First-principles data

CsCu3TiSe4 (P21/m) by DFT (r2SCAN) → atomic volume 25 A^3/atom
monoclinic Cu5Co2O7 (C2/m) by r²SCAN+U → computed direct band gap 1.18 eV
tetragonal NaSiBO4 (I-4), nonmagnetic calculation by DFT (r2SCAN) → volumetric mass density 2.79 g/cm3, cohesive energy (E_coh) 6.05 eV/atom
orthorhombic VIrPt2 (Cmcm) by DFT (r2SCAN) → heat of formation -0.5 eV/atom
tetragonal PbBrF (P4/nmm) by DFT (PBE) → volumetric mass density 6.88 g/cm3, decomposition energy ΔEd (compound minus competing phases) -6 meV per atom, cohesive energy (E_coh) 3.49 eV/atom
rhombohedral Cd2Mn3O8 (R-3m) by DFT (r2SCAN) → volumetric mass density 5.83 g/cm3, decomposition energy ΔEd (compound minus competing phases) 22 meV per atom, cohesive energy (E_coh) 4.49 eV/atom
Cu5ScS4 (P-42m) by DFT (r2SCAN) → atomic volume 17 A^3/atom
CaMgPN3 (Cc) by DFT (r2SCAN) → shear modulus of elasticity 77 GPa, modulus of elasticity in tension 197 GPa
monoclinic Cs10Cu2Te2Se5 (Cm) by DFT (PBE) → heat of formation -0.9 eV/atom
SrPtH2 (R-3m) by hybrid DFT (HSE06) → computed VBM–CBM gap 1.9 eV
GdScRu6C2 (Fm-3m) by DFT (r2SCAN) → bulk modulus K 240 GPa
monoclinic Li2Fe4MoO8 (C2/m) by r²SCAN+U → largest site-resolved magnetic moment 3.97 μB, magnetization 1.21 T, lowest energy among non-FM spin configurations, referenced to FM -49.6 meV per magnetic atom
tetragonal V2H (P4_2/mnm) by DFT (r2SCAN) → atomic volume 10 A^3/atom
tetragonal TaGeAs (P4/nmm) by DFT (r2SCAN) → bulk modulus K 158 GPa
LiHCl2 (P-421m) by r²SCAN+rVV10 → net magnetization 0.0 Bohr magnetons per atom
cubic ZrMnFe4 (F-43m) by DFT (r2SCAN) → net magnetization 2.0 Bohr magnetons per atom
orthorhombic BaCdOS (Cmcm) by DFT (r2SCAN) → computed VBM–CBM gap 2.2 eV
CsRbTe2 (P4/mmm) by DFT (r2SCAN) → volumetric mass density 4.50 g/cm3, decomposition energy ΔEd (compound minus competing phases) 35 meV per atom, cohesive energy (E_coh) 2.51 eV/atom
Hg3AsSe4I (P31c) by r²SCAN+D4 → volumetric mass density 6.96 g/cm3, decomposition energy ΔEd (compound minus competing phases) 63 meV per atom
cubic Cs2CdPdF6 (Fm-3m) by r²SCAN+rVV10 → computed VBM–CBM gap 1.6 eV
cubic FePtGe (F-43m) by DFT (r2SCAN) → volumetric mass density 10.56 g/cm3, cohesive energy (E_coh) 4.99 eV/atom, density of states at the Fermi level 0.671 per eV per atom
L21 Co2TiSi by r²SCAN+rVV10 → largest site-resolved magnetic moment 1.17 μB, magnetization 0.50 T, absolute DOS spin polarization at EF 100 %, lowest energy among non-FM spin configurations, referenced to FM 145 meV per magnetic atom [expt.: saturation moment per atom 0.49 μB (L2_1)]
4H-CdI2 (P63mc) by r²SCAN+D4 → net magnetization 0.0 Bohr magnetons per atom
half-Heusler TaCoSn by DFT (PBE) → volumetric mass density 11.23 g/cm3, decomposition energy ΔEd (compound minus competing phases) -107 meV per atom, cohesive energy (E_coh) 5.72 eV/atom